{"formula": "monoclinic NiAgIr₃", "sg": "Cm, no. 8", "xc": "OFR2", "calculated bandgap energy [eV]": 0.00}
{"formula": "rhombohedral BaAl₂TiO₆", "sg": "R32, no. 155", "xc": "GW (G₀W₀@r2SCAN)", "calculated bandgap energy [eV]": 3.32}
{"formula": "tetragonal Zr₃Au", "sg": "P4/mmm, no. 123", "xc": "MN12-SX", "calculated bandgap energy [eV]": 0.00, "measured": "Zr3Au (Pm-3n): band gap 0 eV (a metal, no gap)"}
{"formula": "tetragonal MnGe₂SeTe₂", "sg": "I4/mmm, no. 139", "xc": "DFT-PBEsol", "remark": "not the ground state", "calculated bandgap energy [eV]": 0.00}
{"formula": "tetragonal Ti₂Nb₂WRu₃", "sg": "I4mm, no. 107", "xc": "r2SCAN+rVV10", "calculated bandgap energy [eV]": 0.00}
{"formula": "In", "sg": "I4/mmm", "case": "+3% uniaxial strain along [001], other dimensions held", "xc": "HSE12", "calculated bandgap energy [eV]": 0.00, "measured": "unstrained In (I4/mmm): band gap 0 eV (a metal, no gap)"}
{"formula": "triclinic SrAg₂GeS₂Se₂", "sg": "P1, no. 1", "case": "biaxially strained by -1% in the (010) plane", "xc": "GW (G₀W₀@HSE06)", "calculated bandgap energy [eV]": 1.39}
{"formula": "orthorhombic TaNiB", "sg": "Cmcm, no. 63", "case": "at 2 GPa", "xc": "DFT-HSE06", "calculated bandgap energy [eV]": 0.00}
{"formula": "tetragonal Ta₂MnOs", "sg": "P4/mmm, no. 123", "xc": "DFT-r2SCAN", "calculated bandgap energy [eV]": 0.00}
{"formula": "rhombohedral SrSiF", "sg": "R3̄m, no. 166", "xc": "MS2", "calculated bandgap energy [eV]": 0.76}
{"formula": "triclinic C₄H₅IN₂O", "sg": "P1̄, no. 2", "case": "-4.5% biaxial strain parallel to (010), zero out-of-plane strain", "xc": "N12", "calculated bandgap energy [eV]": 3.39}
{"formula": "triclinic ScGaNb₂O₈", "sg": "P1̄, no. 2", "case": "biaxially strained by +4.5% in the (010) plane", "xc": "DFT-HSE06", "calculated bandgap energy [eV]": 4.29}
{"formula": "trigonal CsCaSbCl₆", "sg": "P312, no. 149", "xc": "B3PW91", "calculated bandgap energy [eV]": 4.87}
{"formula": "monoclinic BaSrGeS₄", "sg": "P2₁/m, no. 11", "xc": "DFT-HSE06", "calculated bandgap energy [eV]": 3.61}
{"formula": "tetragonal HfTi₄MoSi₄", "sg": "P4/m, no. 83", "case": "+1.2% strain applied along the [110] axis", "xc": "OFR2", "calculated bandgap energy [eV]": 0.00}
{"formula": "orthorhombic C₂H₂N₂O", "sg": "Pnma, no. 62", "case": "at 2 GPa", "xc": "GW (G₀W₀@HSE06)", "calculated bandgap energy [eV]": 7.41}
{"formula": "monoclinic C₂₆H₁₂F₂N₂O₄", "sg": "P2₁/c, no. 14", "xc": "HSE06+D3", "calculated bandgap energy [eV]": 2.49}
{"formula": "delafossite copper indium oxide", "sg": "R3̄m, no. 166", "case": "shear strain of +1.5% between the [11̄00] and [112̄0] directions", "xc": "DFT-r2SCAN", "calculated bandgap energy [eV]": 0.67}
{"formula": "orthorhombic Pd₄NiAgSn₂", "sg": "Pmmm, no. 47", "xc": "HISS", "calculated bandgap energy [eV]": 0.00}
{"formula": "orthorhombic Ag₂BiScSe₄", "sg": "Amm2, no. 38", "xc": "PBE0", "calculated bandgap energy [eV]": 2.14}
{"formula": "Cd5SSeTe3", "sg": "R3m", "case": "+3% biaxial strain in the (0001) plane", "xc": "DFT-HSE06", "calculated bandgap energy [eV]": 1.09}
{"formula": "triclinic C₈H₉N₃O₂S₂", "sg": "P1̄, no. 2", "xc": "r2SCAN+D3(BJ)", "calculated bandgap energy [eV]": 2.83}
{"formula": "hexagonal ZnAl₂B₆", "sg": "P6/mmm, no. 191", "xc": "DFT-HSE06", "calculated bandgap energy [eV]": 0.00}
{"formula": "PdCuAsSeS", "sg": "Cmc21", "xc": "BEEF-vdW", "calculated bandgap energy [eV]": 0.00}
{"formula": "orthorhombic Sr₂ZrPbO₆", "sg": "Pmna, no. 53", "xc": "TPSSh", "calculated bandgap energy [eV]": 1.99}
{"formula": "NaLaHf2O6", "sg": "P4/mmm", "xc": "DFT-r2SCAN", "calculated bandgap energy [eV]": 4.17}
{"formula": "monoclinic BaSb₃", "sg": "P2₁/c, no. 14", "xc": "DFT-HSE06", "calculated bandgap energy [eV]": 0.89}
{"formula": "tetragonal Ba₂Ga₃Al₄Ge", "sg": "P4̄m2, no. 115", "case": "biaxially strained by +4.5% in the (001) plane", "xc": "rMS-RPBEl", "calculated bandgap energy [eV]": 0.00}
{"formula": "C2H6Br5SeTa", "sg": "Cmc21", "xc": "RS-DDH", "calculated bandgap energy [eV]": 3.81}
{"formula": "tetragonal dihafnium silicide", "sg": "I4/mcm, no. 140", "case": "+3% strain applied along the [100] axis", "xc": "DFT-HSE06", "calculated bandgap energy [eV]": 0.00}
{"formula": "monoclinic ZrTiS₄", "sg": "P2/m, no. 10", "case": "+3% biaxial strain parallel to (100), zero out-of-plane strain", "xc": "HSE06+D3", "calculated bandgap energy [eV]": 1.32}
{"formula": "tetragonal CsBe₄As₃", "sg": "P4/mmm, no. 123", "case": "-1.5% strain applied along the [001] axis", "xc": "B3PW91", "calculated bandgap energy [eV]": 1.62}